Simulation summary

CaF2 (#225), Ni interstitial, in the lowest form on its migration path / hybrid DFT (HSE06) (remark: a rival form or path lies close; the supercell may bias an open shell's anisotropy; not checked against measurements) / lowest principal value of the elastic dipole (positive if it expands the crystal) (charge +2, Fermi level at the valence band top): 8.1 eV / middle principal value of the elastic dipole (positive if it expands the crystal) (charge +2, Fermi level at the valence band top): 8.1 eV / highest principal value of the elastic dipole (positive if it expands the crystal) (charge +2, Fermi level at the valence band top): 16.5 eV
α-cristobalite SiO2(101) with a single-silanol density of 4.9 nm⁻², band of the symmetric C-H stretch of CH3 bonded to C (one mode per cell) at the reacting site after the step O-MoCl4* + AlEt3 → O-MoEtCl3* + AlEt2Cl (earlier: MoCl5 binds at O-H and loses Cl as HCl), 1.6 nm² cell / r2SCAN+rVV10 (remark: not checked against measurements; the product may have lower forms) / infrared intensity (per cell, field normal to the surface): 0.3 km/mol